Simulation summary

compound & theory & remark & result \\
\hline
Ag(001) on CoSi2(110) (fluorite structure) & r²SCAN+rVV10 & - & work of separation W_sep 2.31 J m⁻²; W_adh (upper limit 2 × metal surface energy) 2.31 J m⁻²; contact angle 38 deg; equilibrium interface separation deq 2.11 Å \\
Cu3Au-type HfIr3(100) deposited on trigonal ZrSe2(0001) & r²SCAN+rVV10 & this method failed a lab check: work of separation & work of separation W_sep 1.63 J m⁻² \\
monoclinic Sb2AsS2(20-1) deposited on tetragonal BaTiO3(110) & r²SCAN+rVV10 & - & work of separation W_sep 0.53 J m⁻²; minimum interfacial distance 2.28 Å; interface dipole barrier 0.55 eV \\
cubic MgSe(100) deposited on hexagonal WS2(0001) & r²SCAN+rVV10 & - & work of separation W_sep 0.30 J m⁻²; minimum interfacial distance 3.49 Å; interface dipole barrier -0.13 eV \\
tetragonal Ti5Si4(100) deposited on orthorhombic PtGe2(101) & r²SCAN+rVV10 & - & work of separation W_sep 3.31 J m⁻²; minimum interfacial distance 2.39 Å; contact potential difference Φ(film) − Φ(substrate) -0.70 eV \\
P63/mmc Nb2AlC(0001) on P4/nmm SnO(001) & r²SCAN+rVV10 & this method failed a lab check: work of separation & work of separation W_sep 1.87 J m⁻² \\
P212121 As2O5(100) on P21/c NdS2(011) & r²SCAN+rVV10 & - & work of separation W_sep 2.07 J m⁻²; minimum interfacial distance 2.14 Å; interface dipole barrier 1.78 eV \\
D8m W5Si3(110) deposited on trigonal GaPO4(10-12) & r²SCAN+rVV10 & this method failed a lab check: work of separation & work of separation W_sep 2.21 J m⁻² \\
cubic CaS(100) deposited on cubic InAs(100) & r²SCAN+rVV10 & - & work of separation W_sep 0.46 J m⁻²; minimum interfacial distance 2.70 Å; interface dipole barrier -0.94 eV \\
Cu(111) on YAlO3(100) (orthorhombic perovskite structure) & r²SCAN+rVV10 & this method failed a lab check: a work of adhesion's change between two substrates & work of separation W_sep 1.18 J m⁻²; W_adh (upper limit 2 × metal surface energy) 1.18 J m⁻²; contact angle 111 deg \\
orthorhombic YF3(010) deposited on tetragonal Ba2ZnN2(001) & r²SCAN+rVV10 & - & work of separation W_sep 0.37 J m⁻²; minimum interfacial distance 2.81 Å; interface dipole barrier 0.07 eV \\
trigonal CuScS2(11-20) deposited on orthorhombic BaCeO3(010) & r²SCAN+rVV10 & - & work of separation W_sep 1.44 J m⁻²; minimum interfacial distance 1.98 Å; interface dipole barrier 2.98 eV \\
I4/mmm La2BiO2(103) on Im-3m Mo(110) & r²SCAN+rVV10 & - & work of separation W_sep 2.00 J m⁻²; minimum interfacial distance 2.06 Å; contact potential difference Φ(film) − Φ(substrate) -1.10 eV \\
hexagonal Sc2O2S(0001) deposited on hexagonal MoTe2(0001) & r²SCAN+rVV10 & - & work of separation W_sep 0.46 J m⁻²; minimum interfacial distance 3.38 Å; interface dipole barrier 0.31 eV \\
orthorhombic WP2(111) deposited on trigonal Te(10-10) & r²SCAN+rVV10 & this method failed a lab check: work of separation & work of separation W_sep 1.16 J m⁻² \\
CsCl-type ErMg(100) deposited on orthorhombic MgTi2O5(001) & r²SCAN+rVV10 & this method failed a lab check: work of separation & work of separation W_sep 2.63 J m⁻² \\